According to LDA, lithium hexafluorotitanate (Li₂TiF₆) (No. 225) has an energy of formation of -3.15 eV per atom.
According to r²SCAN, Sr₂MgCrO₆ (No. 87) has an energy of formation of -2.61 eV per atom.
According to r²SCAN+rVV10, Y₂NbVO₈ (No. 119) (remark: doubtful: it includes the strain energy of another functional's geometry) has an energy of formation of -3.33 eV per atom.
At the r²SCAN-L level, ZrCu3 (P63/mmc) shows an energy of formation of -0.07 eV per atom.
According to PBEsol, Pb₃HgS₂Te₂ (No. 156) has an energy of formation of -0.23 eV per atom.
At the optB88-vdW level, LiSbS (No. 11) shows an energy of formation of -0.85 eV per atom.
At the r²SCAN level, Ta₃Pb (No. 63) shows an energy of formation of 0.21 eV per atom.
According to MACE-MPA-0 (machine-learned potential), Li₁₂BiSb₃ (No. 221) has an energy of formation of -0.61 eV per atom.
At the BEEF-vdW level, CaAg₂Se₄ (No. 88) (remark: doubtful: it relaxed to a cell whose proportions differ from the given one's by over 8%) shows an energy of formation of -0.49 eV per atom.
At the optB88-vdW level, Ti2Ru3IrAl2 (P4/mmm) shows an energy of formation of -0.87 eV per atom.
According to MACE-MPA-0 (machine-learned potential), Cu₂CdSnS₂TeSe (No. 1) has an energy of formation of -0.35 eV per atom.
According to r²SCAN, Ti₆W₃Ni₂Pd (No. 71) has an energy of formation of -0.20 eV per atom.